Computed values

formula & symmetry & system & method & remark & result \\
\hline
Li2Ca2AsP & P-4m2 & - & PBEsol & doubtful & CBM effective mass 0.61 m₀ \\
As2Cu3K3 & R-3m & - & LDA & - & V/N 22.4 A^3/atom \\
HfMgPtZn & F-43m & (001) biaxial strain, ε = -0.75% & rSCAN & - & calculated energy gap 0.00 eV \\
Nb2Pd & Fmmm & +1% equibiaxial strain in (100), other strain components zero & HSE12s & - & average DOS within approximately ±0.2 eV of the Fermi level 0.582 states/eV per atom; average v_F 5.982 10⁵ m/s; E(ε) − E(0) 4.265 meV per atom; mean in-plane normal stress in the tension-positive convention 3.973 GPa \\